HSE06+D3(BJ) predicts that sulfur on the oxygen site near the a-HfO2/1L-MoS2 interface (interface 1, depth 1.2 Å into a-HfO2, 3 hafnium neighbors) (remark: one site in one model; a metastable level; includes a wider rearrangement of the stack; not converged with the cell's size; this method missed its lab check; includes rebonding) has an ε_vert(+3 → +2) − E_VBM(monolayer MoS2) of 1.56 eV, a reorganization energy in the final charge state, q = +3 → +2 of 1.12 eV and a mass-weighted atomic displacement on charge capture or emission, ΔQ (+3/+2) of 8.0 amu^½ Å.
rev-vdW-DF2 gives an ordered monolayer of the alkyne C12H5F17 (Ge-H* + R-C≡CH → Ge-CH=CHR*, R = 1H,1H,2H,2H-perfluorodecyl) on H/Ge(111) (1 ML, on-top sites) (remark: this kind of calculation missed its lab check) a most favourable monolayer density in terms of energy per molecule (of 2.41, 2.89 and 3.61) of 2.89 molecules/nm².
r²SCAN+rVV10 gives one H2O molecule in amorphous phase of GeO2 (saddle-point configuration at one amorphous cell's bottleneck, nearest atom 2.43 Å from the bottleneck center in the gas-free matrix, minimum penetrant–matrix distance H–O 1.84 Å) (remark: a learned potential made the glass; the gas only turns or shifts at the saddle; a lower path may be missing) a 7th highest harmonic eigenfrequency of the guest with the glass immobilised of 210 cm⁻¹ and a 8th highest harmonic eigenfrequency of the guest with the glass immobilised of 150 cm⁻¹.
rev-vdW-DF2 gives the reaction SiH2I2* → SiH2I* + I* on Si-terminated PtSi(011) (axes b < a < c) precovered with 3.8 CH3 per nm² (surface cell area 1.58 nm²) (remark: not checked against measurements) a ΔrE for separately adsorbed species of -1.58 eV.